First-principles data

When an O atom (bonded to 1 In and 2 Zn; 2.98 Å from the defect) at interstitial H (charge +1; as a hydroxyl; nearest metals Ga at 2.4 Å, In at 2.6 Å, Zn at 2.7 Å, Zn at 2.7 Å and Ga at 2.9 Å) in amorphous InGaZnO4 cooled from the melt at 3 K/ps is calculated with r²SCAN (remark: not checked against measurements; a learned potential made the glass; without the cell's charged background, about 0.2 eV higher per unit of positive charge; with the core hole its sign may differ), the initial-state O 1s core-level binding energy shift relative to the O average in the defect-free film is -0.02 eV and the initial-state oxygen 1s core-electron binding energy minus that of the same atom without the defect is 0.25 eV.
When a single H2 molecule on pristine unsupported hexagonal BL SiO2 is calculated with rev-vdW-DF2 on r2SCAN+rVV10 geometries (remark: r2SCAN+rVV10 missed its lab check on the few such cases measured), the E_ads (physisorption, negative = bound) is -0.060 eV and the energy at the in-pore minimum relative to the free gas is -0.086 eV.